Calculated properties

compound & space group & theory & remark & result \\
\hline
AgCuHf4 & #123 & r²SCAN & - & nearest neighbours (Hf–Cu) 2.84 Å; nearest neighbours (Hf–Ag) 3.00 Å \\
PrPtSn & Pnma & r²SCAN & - & absorption of a small sphere in water (400 to 700 nm) 17 μm²/μm³; absorption of a small sphere in water (700 to 1350 nm) 6.7 μm²/μm³ \\
K3CrCO7P & #11 & r²SCAN+U & - & energy above hull 66 meV/atom; density 2.92 g/cm³ \\
ordered Li2Te0.5S0.5 & #123 & r²SCAN shifted to the HSE06 gap & - & refractive index at long wavelengths 2.08; electronic permittivity 4.32; refractive index at 589 nm 2.16; birefringence at long wavelengths 0.026; birefringence at 589 nm 0.033; Abbe number 19 \\
MgCe2Rb3S6 & #12 & r²SCAN+rVV10 & - & volume 27.3 Å³/atom \\
CuDy3GeS7 & #173 & r²SCAN & - & mean Bader charge (Dy) 1.98 e; mean Bader charge (Cu) 0.38 e; mean Bader charge (Ge) 1.44 e; mean Bader charge (S) -1.11 e \\
MoTa4Se10 & #8 & r²SCAN+rVV10 & - & mean Bader basin volume (Ta) 13.7 Å³; mean Bader basin volume (Mo) 14.7 Å³; mean Bader basin volume (Se) 25.9 Å³ \\
Cu2MgY2 & #127 & r²SCAN & metallic, and in good metals electrons carry most of the heat & electronic thermal conductivity by Wiedemann Franz at 300 K 16 W/(m K); bulk over shear modulus 5.18; longitudinal sound speed 4.02 km/s; transverse sound speed 1.58 km/s; mean sound speed 1.79 km/s; Debye temperature 191 K; minimum lattice thermal conductivity 0.51 W/(m K) \\
AlMnSr2S5 & #1 & r²SCAN & - & elastic constant (C11) 104 GPa; elastic constant (C12) 26.7 GPa; elastic constant (C13) 28.2 GPa; elastic constant (C22) 77.9 GPa; elastic constant (C23) 39.7 GPa; elastic constant (C33) 67.5 GPa \\
TiCrBiO6 & #102 & r²SCAN+U & - & electron effective mass 1.40 m_e \\
Heusler Zn2MgY & - & r²SCAN & - & mean Bader charge (Y) 1.46 e; mean Bader charge (Mg) 1.51 e; mean Bader charge (Zn) -1.48 e \\
Fr4AuBr3 & Cmmm & HSE & - & calculated band gap 3.64 eV \\
Co6Zr2B & #225 & r²SCAN & - & magnetisation 0.31 T; spin polarisation at Fermi level -85 % \\
NiTi2O10P2 & #14 & r²SCAN+U & - & elastic constant (C11) 284 GPa; elastic constant (C12) 82.7 GPa; elastic constant (C13) 80.3 GPa; elastic constant (C22) 176 GPa; elastic constant (C23) 68.5 GPa; elastic constant (C33) 164 GPa \\
K2TiSb2S6 & C2/m & r²SCAN+rVV10 & - & hole mass (along b) 0.14 m_e; hole mass (along a) 0.26 m_e; hole mass (normal to the ab plane) 6.9 m_e \\
Zn2PdMgBa & #44 & r²SCAN & - & volume 22.8 Å³/atom \\